Simulation summary

Formula & Space group & Theory & Result & measured \\
\hline
ZrVCu2Ge4 & P4mm & r2SCAN & minimum optical phonon frequency ω_min at the Γ point (imaginary modes negative) 94.88 cm^-1 & - \\
FeRhIr4 & Amm2, orthorhombic & PET-OMat-S (machine-learned potential) & minimum optical phonon frequency ω_min at the Γ point (imaginary modes negative) 113.1 cm^-1 & - \\
BaTiO3 & Amm2, orthorhombic & r2SCAN+D3(BJ)-ATM & minimum optical phonon frequency ω_min at the Γ point (imaginary modes negative) -78.81 cm^-1; relative permittivity ε_r (electronic contribution, averaged over directions) 5.371; mean long-wavelength refractive index 2.318 & refractive index 2.395 (orthorhombic, at 589 nm, least principal value); BaTiO3 (P4mm): electronic permittivity 5.76 (square of refractive index) \\
PdNbSe & P213, cubic & MACE-MPA-0 (machine-learned potential) & minimum optical phonon frequency ω_min at the Γ point (imaginary modes negative) 51.45 cm^-1 & - \\